Q: What does HSE06 at r2SCAN's lattice give for the Hf–Mg complex (HfSi–MgSi) in β-Si3N4 [P63/m, #176] (charge -2, C1 but nearly Cs symmetry, local vibrational mode: the 2nd highest of 4, mostly of atoms other than the defect's Mg)?
A: The mode frequency (harmonic) is 1207 cm^-1.